Simulation summary

reaction Ti(N(CH3)2)4(g) + 2/3 Si3H8(g) → TiSi2(s) + 2 HN(CH3)2(g) + 2 CH3NCH2(g) + 8/3 H2(g) | ωB97M(2) with measured sublimation enthalpies and rev-vdW-DF2's formation energy of the solid (remark: the same calculation in ωB97M-V missed its lab check) | reaction enthalpy at 298 K 1.34 eV